DFT results

Calculations on Pt1 Ti2 (space group I4/mmm) with r2SCAN, at 300 K with vibrations yield a vibrationally corrected r²SCAN volume at 300 K of 16.02 A^3/atom. Calculations on Ti2GeC MAX phase (space group P63/mmc) with r2SCAN, at 300 K with vibrations yield a vibrationally corrected r²SCAN volume at 300 K of 13.44 A^3/atom. With r2SCAN, at 300 K with vibrations, we obtain for Mn1 Nb1 Pd6 (space group P4/mmm) a vibrationally corrected r²SCAN volume at 300 K of 15.26 A^3/atom. With r2SCAN, at 300 K with vibrations, we obtain for Mn2 O5 V1 (space group C2/c) a vibrationally corrected r²SCAN volume at 300 K of 12.28 A^3/atom. Calculations on Ge1 Hf4 Si3 (space group P21/m) with r2SCAN, at 300 K with vibrations yield a vibrationally corrected r²SCAN volume at 300 K of 17.37 A^3/atom. Calculations on Co4 Cu1 Ni7 (space group P-3m1) with r2SCAN, at 300 K with vibrations yield a vibrationally corrected r²SCAN volume at 300 K of 10.77 A^3/atom. With r2SCAN, at 300 K with vibrations, we obtain for Ga2 Ge3 La2 (space group C2/m) a vibrationally corrected r²SCAN volume at 300 K of 24.09 A^3/atom. With r2SCAN, at 300 K with vibrations, we obtain for TmTa2N4 (space group Cmcm) a vibrationally corrected r²SCAN volume at 300 K of 11.57 A^3/atom.